We ran r2SCAN on Hf on Ge's site next to Si on Ge's site in α-quartz GeO2 [P3121] and found that its binding energy (Hf_Ge (q = 0) + Si_Ge (q = 0) → (Hf_Ge-Si_Ge) (q = 0), energy released on pairing) is 0.08 eV.